Within DFT (PBEsol), tetragonal YO2 (P42/mnm) is found to have an E_f of -2.59 eV atom⁻¹. Mg2SO4 (P2/c) was studied in r2SCAN meta-GGA (remark: doubtful: it includes the strain energy of another functional's geometry), where its E_f equals -1.68 eV atom⁻¹. Within PET-OMAD-S (machine-learned potential), hexagonal MoReTe4 (P-6m2) (remark: doubtful: it includes the strain energy of another functional's geometry) is found to have an E_f of 0.02 eV atom⁻¹. Within r2SCAN meta-GGA, tetragonal Cd5SeTe4 (I-4) is found to have an E_f of -0.60 eV atom⁻¹.